{"formula": "Na3Eu2BiS6", "sg": "C2/m, monoclinic", "xc": "HSE06", "net magnetization [Bohr magnetons per atom]": 1.0}
{"formula": "manganese(II) sulfide", "sg": "Cmc21, orthorhombic", "xc": "PBEsol", "net magnetization [Bohr magnetons per atom]": 0.0}
{"formula": "La2Mn2O3Te2", "sg": "I4/mmm, tetragonal", "case": "on the lattice of La2Mn2O3Se2", "xc": "WC", "net magnetization [Bohr magnetons per atom]": 0.0}
{"formula": "ReAg8", "sg": "I4/mmm, tetragonal", "case": "on the lattice of RePt8", "xc": "optB86b-vdW+SOC", "net magnetization [Bohr magnetons per atom]": 0.1}
{"formula": "MnGaAl2", "sg": "I4/mmm, tetragonal", "xc": "HSE06", "net magnetization [Bohr magnetons per atom]": 0.9}
{"formula": "Os2AlInO8", "sg": "P-1", "xc": "HSE06", "net magnetization [Bohr magnetons per atom]": 0.2}
{"formula": "MnFe2Pt3", "sg": "P2/m, monoclinic", "case": "on the lattice of MnFe2Ni3", "xc": "PBEsol", "remark": "doubtful", "net magnetization [Bohr magnetons per atom]": 0.4}
{"formula": "MnCoZn4", "sg": "P4/mmm", "case": "-3% uniaxial strain along [100]", "xc": "LDA", "net magnetization [Bohr magnetons per atom]": 0.4}
{"formula": "hexagonal InFeO3", "sg": "P63/mmc", "case": "at 12 GPa", "xc": "LDA", "remark": "not the ground state", "net magnetization [Bohr magnetons per atom]": 0.5}
{"formula": "CuAgMnSiTe4", "sg": "I-4", "xc": "r2SCAN", "net magnetization [Bohr magnetons per atom]": 0.6}
{"formula": "nickel gallium sulfide", "sg": "C2/m, monoclinic", "xc": "optB88-vdW+U", "net magnetization [Bohr magnetons per atom]": 0.0}
{"formula": "Y3Fe2Cd", "sg": "P4/mmm, tetragonal", "xc": "LDA", "net magnetization [Bohr magnetons per atom]": 0.2}
{"formula": "Ti2CuAl3", "sg": "R-3m, rhombohedral", "xc": "HSE06", "net magnetization [Bohr magnetons per atom]": 0.3}
{"formula": "Cu2MnZrTe4", "sg": "Fmm2, orthorhombic", "xc": "DD-PBE0", "net magnetization [Bohr magnetons per atom]": 0.0}
{"formula": "Ru2MnGa", "sg": "Fm-3m", "case": "on the lattice of Co2MnGa", "xc": "LDA", "net magnetization [Bohr magnetons per atom]": 0.5}
{"formula": "Sr2Mn3As2O2", "sg": "I-4m2, tetragonal", "case": "on the lattice of Ba2Mn3As2O2", "xc": "HSE06", "net magnetization [Bohr magnetons per atom]": 0.6}